DFT results

Task: estimate the WC result for a neutral vacant Ni site in NiSi2 [Fm-3m] (24-atom simulation cell, Si-rich chemical potentials).
Answer: E_f 1.2 eV

Task: estimate the r²SCAN-L result for a neutral Si-on-Pt antisite (site 2 of 3) in Ca2ScPt4Si3 [C222] (30-atom supercell, elemental reference states) (remark: doubtful: it includes the strain energy of another functional's geometry).
Answer: E_f 1.7 eV

Task: estimate the PBEsol result for a neutral He interstitial in Cu2HfAs2 [P-3m1] (30-atom cell, from the pure elements).
Answer: E_f 1.1 eV

Q: What does vdW-DF-C09 give for a neutral vacant Rb site in ordered RbMg0.5Cd0.5F3 [P4/mmm] (40-atom supercell, elemental reference states) (remark: doubtful: it includes the strain energy of another functional's geometry)?
A: The E_f is 7.0 eV.

Task: estimate the rev-vdW-DF2 result for neutral H at an interstitial site in NiSn2 [Fm-3m] (24-atom simulation cell, Sn-rich chemical potentials) (remark: doubtful: it includes the strain energy of another functional's geometry).
Answer: E_f 1.0 eV

Task: estimate the r²SCAN+rVV10 result for a neutral vacant N site in ordered Sc4.5Al1.5N [P-3m1] (28-atom supercell, elemental reference states) (remark: doubtful: it includes the strain energy of another functional's geometry).
Answer: E_f 5.1 eV

Task: estimate the r²SCAN+SOC result for a neutral Mg-on-Th antisite in Mg2Th [Fd-3m] (24-atom cell, Mg-rich) (remark: doubtful: it includes the strain energy of another functional's geometry).
Answer: E_f 0.2 eV

Task: estimate the r2SCAN result for a neutral In interstitial in In3Se2S2 [R3m] (28-atom supercell, elemental reference states).
Answer: E_f -0.2 eV

Q: What does HSE06 give for a neutral Ta-on-Al antisite (next to 8 Ru) in Ta2Ru3IrAl2 [P4mm] (32-atom supercell, elemental reference states) (remark: doubtful: it includes the strain energy of another functional's geometry)?
A: The E_f is 1.4 eV.

Q: What does SevenNet-0 (machine-learned potential) give for a neutral Ga vacancy (site 4 of 4) in AuGa5Te8 [C2] (56-atom cell, from the pure elements)?
A: The E_f is 1.3 eV.

Task: estimate the HSE06 result for a neutral vacant vanadium site (site 3 of 3) in V3Cr3Mn2 [Pmmm] (32-atom supercell, elemental reference states) (remark: doubtful: it includes the strain energy of another functional's geometry).
Answer: E_f 5.3 eV

Q: What does r2SCAN give for neutral C at an interstitial site in CoCu2Al3 [P3m1] (54-atom supercell, elemental reference states)?
A: The E_f is 1.1 eV.

Task: estimate the SevenNet-0 (machine-learned potential) result for a neutral vacant Li site in Cs2LiBi [Cmcm] (32-atom supercell, elemental reference states).
Answer: E_f 0.7 eV

Task: estimate the HSE06 result for a neutral vacant Mg site in BaMg2S3 [Immm] (30-atom supercell, elemental reference states) (remark: doubtful: it includes the strain energy of another functional's geometry).
Answer: E_f 6.2 eV

Q: What does r²SCAN+D3(BJ) give for a neutral vacant S site (site 3 of 4) in ordered CdS0.5Te0.5 [R3m] (48-atom supercell, elemental reference states)?
A: The E_f is 3.1 eV.

Q: What does MS1 give for a neutral vacant Ga site (site 2 of 6) in Ga8N7P [Cm] (32-atom supercell, elemental reference states) (remark: doubtful: it includes the strain energy of another functional's geometry)?
A: The E_f is 3.7 eV.

Task: estimate the HSE06 result for a neutral O interstitial in La3Zn2Sn2 [Immm] (35-atom cell, from the pure elements) (remark: doubtful: it includes the strain energy of another functional's geometry).
Answer: E_f -4.6 eV

Q: What does PET-OMat-S (machine-learned potential) give for a neutral vacant In site (site 4 of 5) in Ba2AgIn7 [P-4m2] (30-atom supercell, elemental reference states) (remark: doubtful: a label or description may not fit the structure that was computed)?
A: The E_f is 0.5 eV.

Q: What does PBEsol give for a neutral Si interstitial in ScNi2Si [P63/mmc] (32-atom supercell, elemental reference states)?
A: The E_f is -0.3 eV.

Q: What does PET-MAD-S 1.6 (machine-learned potential) give for a neutral Zn-on-Pt antisite (3-fold site) in Sr3Pt4Zn4 [Immm] (33-atom supercell, elemental reference states)?
A: The E_f is 1.1 eV.

Task: estimate the HSE06 result for a neutral vacant Hf site (site 2 of 2) in Hf4Nb2C3N3 [P2/m] (24-atom supercell, elemental reference states) (remark: doubtful: it includes the strain energy of another functional's geometry).
Answer: E_f 5.0 eV

Q: What does r2SCAN give for a neutral vacant N site in Ca2NI [P63/mmc] (32-atom supercell, elemental reference states)?
A: The E_f is 4.0 eV.

Task: estimate the PBEsol result for a neutral vacant Zn site (site 4 of 7) in ordered Hg0.125Zn0.875S0.5Te0.5 [P3m1] (48-atom supercell, elemental reference states).
Answer: E_f 1.5 eV

Task: estimate the HSE06 result for a neutral vacant Ir site in IrRh2Al3 [P4/mmm] (24-atom supercell, elemental reference states) (remark: doubtful: it includes the strain energy of another functional's geometry).
Answer: E_f 2.5 eV